Calculated properties

Within DFT-r2SCAN, the (100) surface of MgZr3N4 (I4/mmm) is found to have a ΔE_ads of undissociated H2O at the r²SCAN level of -0.65 eV.
Within DFT-r2SCAN, a (001) slab of Pd17Tl7 (P4/mmm, #123) is found to have a ΔE_ads of undissociated H2O at the r²SCAN level of -0.40 eV.